Calculated properties

CsCl-type OsZr, (100) surface / r²SCAN / surface energy 2.7 J m-2